Computed values

According to EAM (force field), rhombohedral PtTi (space group R-3m) has a ΔE relative to P213 of -94.15 meV atom⁻¹.